Computed values

LiMn3CrO8 [R3m] | r2SCAN+U | effective density of valence states at 300 K 3.8e+20 per cm³ | distance to the next valence band of its spin 0.04 eV | distance to the valence top of the other spin 1.28 eV
Sr2YCu2MnO7 [Ima2] | r2SCAN+U | effective density of valence states at 300 K 1.3e+20 per cm³ | distance to the next valence band of its spin 0.00 eV | distance to the valence top of the other spin 0.01 eV
SrMnF6 [R-3m] | r2SCAN+U | effective density of valence states at 300 K 4.2e+20 per cm³ | distance to the next valence band of its spin 0.22 eV | distance to the valence top of the other spin 0.06 eV
Li3Ni3O3F5 [Cm] | r2SCAN+U | effective density of valence states at 300 K 7.7e+19 per cm³ | distance to the next valence band of its spin 0.78 eV | distance to the valence top of the other spin 0.78 eV